Computed values

At the PET-OMAD-S+D3(BJ) (machine-learned potential) level, Zr2N2Se in P63/mmc (+1% biaxial strain in the (0001) plane) shows a cell volume per atom of 14.8 Å³ per atom.
According to hybrid DFT (HSE06), Rb4PdPtH4 in Cmmm has a calculated smallest direct gap of 1.806 eV.
At the MACE-MPA-0 (machine-learned potential) level, Lu2PdAg in No. 123 (+0.5% uniaxial strain along [110]) shows a cell volume per atom of 21.6 Å³ per atom.
According to DFT (r2SCAN), BaSiP2O8 in No. 12 (at 1.5 GPa) has a lowest ω_opt(Γ) (< 0 if imaginary) of 91.20 cm⁻¹, a mean clamped-ion dielectric constant of 2.746 and a direction-averaged n(0) of 1.657.